[GFN1-xTB (tight binding)] AlB5N6 (space group P-62m), -3% uniaxial strain along [1-100]: mean atomic volume = 10.1 Å3/atom
[MACE-MPA-0 (machine-learned potential)] La2NiZnSb4 (space group #115), at 8 gigapascals: mean atomic volume = 23.0 Å3/atom
[optB86b-vdW] BaHg (space group #221): mean atomic volume = 34.7 Å3/atom
[MACE-MPA-0 (machine-learned potential)] TaMoN2 (space group #194), biaxially strained by -0.75% in the (10-10) plane: mean atomic volume = 10.5 Å3/atom
[DFT (PBE)] CuGaAsCl (space group I212121), -1.6% biaxial strain in the (100) plane: mean atomic volume = 22.8 Å3/atom
[DFT (PBE)] In3Al2BN6 (space group #157): mean atomic volume = 12.3 Å3/atom
[r2SCAN meta-GGA] TiNbMoSi6 (space group P2): mean atomic volume = 13.9 Å3/atom
[r2SCAN meta-GGA] Ge3SiO8 (space group #3), biaxially strained by -0.5% in the (001) plane: mean atomic volume = 8.7 Å3/atom
[PET-OMAD-S (machine-learned potential)] TiTa2NbN4 (space group P2/m), at 1.5 GPa: mean atomic volume = 10.2 Å3/atom
[PET-OMAD-S+D3(BJ) (machine-learned potential)] InGa3SeS3 (space group #156): mean atomic volume = 22.0 Å3/atom
[rev-vdW-DF2] CrTaS4 (space group #187): mean atomic volume = 17.7 Å3/atom
[PET-OMat-S (machine-learned potential)] Pd2In3Al (space group Cmmm): mean atomic volume = 21.4 Å3/atom
[PBE+D3(BJ)] Sn2S3Se (space group P3m1), +1% biaxial strain in the (0001) plane: mean atomic volume = 23.4 Å3/atom
[PET-OMAD-S (machine-learned potential)] GaInN2 (space group #129): mean atomic volume = 11.1 Å3/atom
[DFT (PBEsol)] TiTa2NbC4 (space group #160), biaxially strained by -2% in the (0001) plane: mean atomic volume = 10.4 Å3/atom
[DFT (PBE)] CsInCl3 (space group P63/mmc): mean atomic volume = 34.4 Å3/atom